tetragonal W₄CoB₂P (I4/mcm, no. 140) | a learned potential, which relaxed it where DFT didn't | volume, as a learned potential alone relaxes it 11.69 Å³ per atom | formation energy, as a learned potential alone relaxes it -0.264 eV per atom | energy above rivals, as a learned potential alone relaxes it 99 meV per atom
B2H2S3 (P-1) | a learned potential, which relaxed it where DFT didn't | volume, as a learned potential alone relaxes it 17.64 Å³ per atom | formation energy, as a learned potential alone relaxes it -0.274 eV per atom | energy above rivals, as a learned potential alone relaxes it 154 meV per atom
tetragonal Cs₂IrO₄ (P4₂/mnm, no. 136) | a learned potential, which relaxed it where DFT didn't | volume, as a learned potential alone relaxes it 24.92 Å³ per atom | formation energy, as a learned potential alone relaxes it -1.086 eV per atom | energy above rivals, as a learned potential alone relaxes it 123 meV per atom
orthorhombic Na₂CuF₄ (Cmce, no. 64) | a learned potential, which relaxed it where DFT didn't | volume, as a learned potential alone relaxes it 12.30 Å³ per atom | formation energy, as a learned potential alone relaxes it -2.255 eV per atom | energy above rivals, as a learned potential alone relaxes it 271 meV per atom
orthorhombic RuBC₃N₃ (Imma, no. 74) | a learned potential, which relaxed it where DFT didn't | volume, as a learned potential alone relaxes it 10.93 Å³ per atom | formation energy, as a learned potential alone relaxes it 0.120 eV per atom | energy above rivals, as a learned potential alone relaxes it 464 meV per atom
triclinic Na₃H₅Se₂O₁₀ (P1, no. 1) | the learned potential PET-MAD, at its own relaxed structure and not DFT's | volume, as a learned potential alone relaxes it 12.20 Å³ per atom | formation energy, as a learned potential alone relaxes it -1.215 eV per atom | energy above rivals, as a learned potential alone relaxes it 23 meV per atom
trigonal Na₈MnO (P3̄m1, no. 164) | a learned potential, which relaxed it where DFT didn't | volume, as a learned potential alone relaxes it 30.55 Å³ per atom | formation energy, as a learned potential alone relaxes it -0.354 eV per atom | energy above rivals, as a learned potential alone relaxes it 76 meV per atom
cubic Li₆PdBr₈ (Fm3̄m, no. 225) | a learned potential, which relaxed it where DFT didn't | volume, as a learned potential alone relaxes it 21.01 Å³ per atom | formation energy, as a learned potential alone relaxes it -1.481 eV per atom | energy above rivals, as a learned potential alone relaxes it 33 meV per atom
MnMoN (I41md) | the learned potential PET-OMATPES, at its own relaxed structure and not DFT's | volume, as a learned potential alone relaxes it 11.74 Å³ per atom | formation energy, as a learned potential alone relaxes it -0.351 eV per atom | energy above rivals, as a learned potential alone relaxes it 80 meV per atom
tetragonal MnGe₂F₆ (P4₂/m, no. 84) | the learned potential PET-OMATPES, at its own relaxed structure and not DFT's | volume, as a learned potential alone relaxes it 21.30 Å³ per atom | formation energy, as a learned potential alone relaxes it -2.417 eV per atom | energy above rivals, as a learned potential alone relaxes it -51 meV per atom
CaB2O4 (P6322) | the learned potential PET-MAD, at its own relaxed structure and not DFT's | volume, as a learned potential alone relaxes it 9.14 Å³ per atom | formation energy, as a learned potential alone relaxes it -2.874 eV per atom | energy above rivals, as a learned potential alone relaxes it 67 meV per atom
TaRuGe (F-43m) | the learned potential PET-MAD, at its own relaxed structure and not DFT's | volume, as a learned potential alone relaxes it 17.70 Å³ per atom | formation energy, as a learned potential alone relaxes it -0.321 eV per atom | energy above rivals, as a learned potential alone relaxes it 87 meV per atom
orthorhombic LuCoSi₂ (Cmcm, no. 63) | a learned potential, which relaxed it where DFT didn't | volume, as a learned potential alone relaxes it 14.80 Å³ per atom | formation energy, as a learned potential alone relaxes it -0.687 eV per atom | energy above rivals, as a learned potential alone relaxes it 56 meV per atom
tetragonal Ca₂FeBrF₆ (P4mm, no. 99) | the learned potential PET-OMATPES, at its own relaxed structure and not DFT's | volume, as a learned potential alone relaxes it 16.60 Å³ per atom | formation energy, as a learned potential alone relaxes it -2.993 eV per atom | energy above rivals, as a learned potential alone relaxes it 327 meV per atom
triclinic EuBe₂B₂O₆ (P1̄, no. 2) | the learned potential PET-OMATPES, at its own relaxed structure and not DFT's | volume, as a learned potential alone relaxes it 10.23 Å³ per atom | formation energy, as a learned potential alone relaxes it -2.873 eV per atom | energy above rivals, as a learned potential alone relaxes it 46 meV per atom
tetragonal KAcO₂ (I4₁/amd, no. 141) | the learned potential PET-MAD, at its own relaxed structure and not DFT's | volume, as a learned potential alone relaxes it 19.55 Å³ per atom | formation energy, as a learned potential alone relaxes it -2.717 eV per atom | energy above rivals, as a learned potential alone relaxes it 44 meV per atom
trigonal Rb₂Mn₃As₂O₉ (P3̄m1, no. 164) | the learned potential PET-OMATPES, at its own relaxed structure and not DFT's | volume, as a learned potential alone relaxes it 15.29 Å³ per atom | formation energy, as a learned potential alone relaxes it -1.741 eV per atom | energy above rivals, as a learned potential alone relaxes it 134 meV per atom
Na2NiO2 (C2/m) | the learned potential PET-OMATPES, at its own relaxed structure and not DFT's | volume, as a learned potential alone relaxes it 11.50 Å³ per atom | formation energy, as a learned potential alone relaxes it -1.407 eV per atom | energy above rivals, as a learned potential alone relaxes it 13 meV per atom
triclinic Rb₂Gd₂Te₃S₂ (P1̄, no. 2) | a learned potential, which relaxed it where DFT didn't | volume, as a learned potential alone relaxes it 32.28 Å³ per atom | formation energy, as a learned potential alone relaxes it -1.523 eV per atom | energy above rivals, as a learned potential alone relaxes it 138 meV per atom
trigonal Ti₃Pt₃SnSi₂ (P3m1, no. 156) | a learned potential, which relaxed it where DFT didn't | volume, as a learned potential alone relaxes it 17.58 Å³ per atom | formation energy, as a learned potential alone relaxes it -0.873 eV per atom | energy above rivals, as a learned potential alone relaxes it 85 meV per atom
monoclinic TlSrFeO₄ (C2/m, no. 12) | a learned potential, which relaxed it where DFT didn't | volume, as a learned potential alone relaxes it 12.77 Å³ per atom | formation energy, as a learned potential alone relaxes it -1.795 eV per atom | energy above rivals, as a learned potential alone relaxes it 83 meV per atom
tetragonal NaRuAs (P4/nmm, no. 129) | the learned potential PET-MAD, at its own relaxed structure and not DFT's | volume, as a learned potential alone relaxes it 19.22 Å³ per atom | formation energy, as a learned potential alone relaxes it -0.488 eV per atom | energy above rivals, as a learned potential alone relaxes it -58 meV per atom
YBi3O4S2 (Cm) | the learned potential PET-MAD, at its own relaxed structure and not DFT's | volume, as a learned potential alone relaxes it 17.45 Å³ per atom | formation energy, as a learned potential alone relaxes it -1.641 eV per atom | energy above rivals, as a learned potential alone relaxes it 42 meV per atom
orthorhombic Th₃Al₅ (Fdd2, no. 43) | the learned potential PET-MAD, at its own relaxed structure and not DFT's | volume, as a learned potential alone relaxes it 25.14 Å³ per atom | formation energy, as a learned potential alone relaxes it -0.310 eV per atom | energy above rivals, as a learned potential alone relaxes it 132 meV per atom
trigonal Na₁₅Mn₂O₃ (P3̄m1, no. 164) | a learned potential, which relaxed it where DFT didn't | volume, as a learned potential alone relaxes it 25.92 Å³ per atom | formation energy, as a learned potential alone relaxes it -0.547 eV per atom | energy above rivals, as a learned potential alone relaxes it 96 meV per atom
hexagonal Mg₉Pt₄Ge (P6₃/mmc, no. 194) | a learned potential, which relaxed it where DFT didn't | volume, as a learned potential alone relaxes it 17.90 Å³ per atom | formation energy, as a learned potential alone relaxes it -0.591 eV per atom | energy above rivals, as a learned potential alone relaxes it 26 meV per atom
cubic Ti₁₁W₃Al₂ (Pm3̄m, no. 221) | a learned potential, which relaxed it where DFT didn't | volume, as a learned potential alone relaxes it 16.49 Å³ per atom | formation energy, as a learned potential alone relaxes it -0.025 eV per atom | energy above rivals, as a learned potential alone relaxes it 125 meV per atom
NaRu2P2 (P4mm) | the learned potential PET-MAD, at its own relaxed structure and not DFT's | volume, as a learned potential alone relaxes it 21.11 Å³ per atom | formation energy, as a learned potential alone relaxes it -0.594 eV per atom | energy above rivals, as a learned potential alone relaxes it 111 meV per atom
tetragonal LuCr₄P₂ (P4₂/mnm, no. 136) | a learned potential, which relaxed it where DFT didn't | volume, as a learned potential alone relaxes it 13.61 Å³ per atom | formation energy, as a learned potential alone relaxes it -0.568 eV per atom | energy above rivals, as a learned potential alone relaxes it 131 meV per atom
tetragonal RhHgPb (P4/mbm, no. 127) | the learned potential PET-MAD, at its own relaxed structure and not DFT's | volume, as a learned potential alone relaxes it 21.62 Å³ per atom | formation energy, as a learned potential alone relaxes it -0.090 eV per atom | energy above rivals, as a learned potential alone relaxes it 21 meV per atom
monoclinic Li₃FePtO₅ (C2/m, no. 12) | a learned potential, which relaxed it where DFT didn't | volume, as a learned potential alone relaxes it 9.13 Å³ per atom | formation energy, as a learned potential alone relaxes it -1.674 eV per atom | energy above rivals, as a learned potential alone relaxes it 46 meV per atom
LuMnP (Pnma) | a learned potential, which relaxed it where DFT didn't | volume, as a learned potential alone relaxes it 16.18 Å³ per atom | formation energy, as a learned potential alone relaxes it -0.999 eV per atom | energy above rivals, as a learned potential alone relaxes it 192 meV per atom